{"compound": "amorphous phase of In-Ga-Zn-O with 2:1:3 cation stoichiometry", "system": "O atom (bonded to 2 In and 2 Zn; 3.31 Å from the defect) at interstitial H (charge -1; as H on metal; nearest metals Ga at 1.7 Å, Zn at 2.0 Å, Zn at 2.4 Å, Zn at 2.8 Å and Zn at 3.2 Å)", "method": "DFT-r2SCAN", "remark": "such values missed their lab check; a learned potential made the glass; usually not the lowest form at this charge", "quadrupole coupling C_Q of ¹⁷O [MHz]": 3.35, "field-gradient asymmetry η": 0.46}